When YCu4Ga intermetallic [#216] is calculated with DFT-r2SCAN, the rigidity modulus is 49.3 GPa, the Young modulus is 130 GPa, the negative ratio of transverse to axial strain is 0.32, the density is 7.83 g/cm³, the bulk modulus under hydrostatic loading is 120 GPa and the universal anisotropy factor AU is 0.29.
When the lanthanum rhodium nitride LaRhN [#131] is calculated with DFT-r2SCAN, the rigidity modulus is 46.3 GPa, the Young modulus is 125 GPa, the negative ratio of transverse to axial strain is 0.35, the density is 7.87 g/cm³, the bulk modulus under hydrostatic loading is 135 GPa and the universal anisotropy factor AU is 2.0.